First-principles data

When a Zn atom (bonded to 4 O; 3.46 Å from the defect) at an O vacancy (charge +2; the missing O was bonded to 2 Ga and 2 Zn; nearest metals Zn at 2.1 Å, Ga at 2.5 Å, Ga at 2.6 Å, Ga at 2.6 Å and Zn at 2.7 Å) in amorphous gallium-zinc oxide (1:2 Ga:Zn) is calculated with r2SCAN (remark: not checked against measurements; a learned potential made the glass; without the cell's charged background, about 0.2 eV higher per unit of positive charge; with the core hole its sign may differ), the initial-state zinc 1s core-electron binding energy minus its mean value in the film without defects is 0.05 eV and the Zn 1s binding energy shift without final-state effects, relative to the same atom in the absence of the defect is -0.18 eV.

When one P atom on free-standing monolayer 1H-WS2 with one S vacancy in the upper face is calculated with RPBE-D3(0) on r²SCAN+rVV10 geometries (remark: barely checked against measurements), the E_ads at the preferred site (vs. isolated atom, > 0 if bound) is 4.33 eV and the deepest-site energy referenced to an adatom on the defect-free sheet is -3.62 eV.

When the nonpolar orthorhombic Pbcn polymorph of Hf0.5Zr0.5O2 in which Sc occupies 3.12% of the metal positions and H occupies 1.56% of the anion positions (σ = 0, single SQS configuration, Zr16Hf15ScO63H) is calculated with r²SCAN+rVV10, the cell volume normalized per cation site is 36.61 Å³.

We ran optB88-vdW//rev-vdW-DF2 on C2H5 on Ru(0001) with 3.1 Me-amd nm⁻² preadsorbed (1.59 nm² cell, Me-amd: N,N'-dimethylacetamidinate) (remark: the same calculation in rev-vdW-DF2 missed its lab check on clean surfaces) and found that its ΔE_f [CH4(g)/H2(g) reference] is 1.36 eV.

We ran rev-vdW-DF2 on HCHO* decomposition to HCO* and H* on the (111) face of rhodium carrying 1.9 acetylacetonate groups per square nanometer (1.57 nm² cell, acac: acetylacetonate) (remark: this method missed its lab check on clean surfaces' barriers; the clean surface's cell may differ in width) and found that its transition-state destabilization relative to the clean surface, both energies referenced to the gas (positive = less stable) is 0.01 eV.

We ran HISS on a complex of hafnium-site aluminum and an oxygen vacancy in baddeleyite-type hafnium oxide (3-coordinate O site, mean O–Hf bond length 2.08 Å, spin-only moments 0 μB (charge +1) and 1 μB (charge 0)) (remark: this method missed its lab check) and found that its (0/+1) level relative to the valence band maximum is 4.91 eV and its (0/+1) level's depth below the conduction band minimum is 1.67 eV.

When SiMe3Cl adsorbed on α-quartz SiO2(10-10) with 7.6 vicinal silanols per nm² (molecularly adsorbed at 0.76 per nm²) is calculated with ωB97M-V//r²SCAN+rVV10 (remark: the same calculation in r2SCAN+rVV10 missed its lab check), the adsorption energy (negative if bound) is -0.47 eV.

When a complex of silicon-site carbon and silicon-site carbon in beta-silicon nitride (space group P6_3/m, no. 176) (total magnetic moment 0 μB for q = 0 and 1 μB for q = -1, metastable configuration at q = 0) is calculated with HISS (remark: one charge is never the lowest (negative U); the pair isn't bound at some charges; this method missed its lab check), the (-1/0) level relative to the valence band maximum is 3.34 eV and the (-1/0) level's depth below the conduction band minimum is 3.29 eV.

When Al–Sb bond oxidation in AlCl2(H2O)-SbH2 (AlSb cluster model) by aqueous Br2 (3 additional explicit water molecules, 1 M etchant, single-step oxidation) is calculated with ωB97M-V/SMD//B3LYP-D4 (remark: this method missed its lab check; includes the metal's uptake of water; the metal may hold too few waters), the E_elec(RC) rel. to isolated reactants is -63.2 kJ mol⁻¹ and the electronic energy ΔE of the product complex referenced to the free reactants is -428.0 kJ mol⁻¹.

When an O atom (bonded to 2 In and 1 Ga; 3.06 Å from the defect) at an O vacancy holding two H (charge 0; as two H on metals; the missing O was bonded to 3 In and 1 Ga; nearest metals Ga at 1.8 Å, In at 2.3 Å, In at 2.4 Å, In at 2.5 Å and In at 3.6 Å) in amorphous indium gallium zinc oxide with an atomic ratio of In:Ga:Zn = 10:1:1 is calculated with HSE06 on r²SCAN geometries (remark: such values missed their lab check; a learned potential made the glass; includes a lasting rearrangement of the glass), the C_Q(¹⁷O) is 4.93 MHz.

When the etch step Br(g) → Br (on its neighbour Si), with the surface's Si-Si parted (the first reaction of Br• near the Si-Si dimer bond of (*Si)2(*SiF)SiF) on Si(100)-(2×1), with one F on each dimer atom (1.18 nm² cell) is calculated with r²SCAN+rVV10 (remark: its electronic state is in doubt; other bonds change too; the etchant has already bound at the start; the path was followed in a higher electronic state; the saddle may be that of another motion), the zero-point energy correction to the activation barrier, measured from the initial state of the path is -0.03 eV.

We ran r²SCAN+rVV10 with HSE06 band edges on B on Bi's site in rhombohedral Bi2Se3 (space group R-3m) (with the pure elements as reservoirs) (remark: not checked against measurements) and found that its defect formation energy at mid-gap is 1.64 eV and its thermodynamically stable charge state at E_F = E_VBM + E_g/2 is 0.00 e.

We ran optB88-vdW//rev-vdW-DF2 on Al(CH3CH(CH2)CH3)3 adsorbed on Al-terminated RuAl(100) precovered with 1.2 chd per nm² (1.61 nm² cell, chd: 1,3-cyclohexadiene) (remark: the same calculation in rev-vdW-DF2 missed its lab check on clean surfaces; it binds differently on the clean surface) and found that its shift in adsorption energy vs. the clean surface (positive if weaker) is 0.45 eV.

When the band of the symmetric C-H stretch of CH3 bonded to N (5 modes per cell) at the reacting site after the step Ti(NMe2)4 → Ti(NMe2)3* + NMe2* on clean Ir(111) surface (lateral cell size 1.0 nm²) is calculated with r²SCAN+rVV10 (remark: such values missed their lab check in r2SCAN+rVV10; the product may have lower forms), the harmonic wave number of the lowest-energy mode in the band is 2905 1/cm and the harmonic wavenumber of the highest mode in the band is 2937 1/cm.

We ran transition-state theory on r²SCAN+rVV10 on the reaction Ge-O + CH3OH → Ge-OCH3 + H-O of one molecule with one Ge-O bond in amorphous GeO2 network (a single typical 1.74 Å bond between the attacked Ge (bound to 4 O) and the leaving O (bound to 2 Ge, bond angle 126°)) (remark: not checked against measurements; a learned potential made the glass; other bonds change too; the highest of 2 saddles; no tunnelling or back reaction) and found that its log10 of the rate in s⁻¹, normalized per bond, at the equilibrium gas loading for 1 bar and 400 °C is -2.3 and its log10 of the rate in s⁻¹, normalized per bond, at the equilibrium gas loading for 1 bar and 900 °C is 0.4.

When gaseous MgCpH (name: (cyclopentadienyl)hydridomagnesium) is calculated with binary-encounter-Bethe (BEB) theory on G0W0 levels//ωB97X-D3(BJ) (remark: not checked against measurements), the electron energy at the ionization cross section maximum is 66 eV.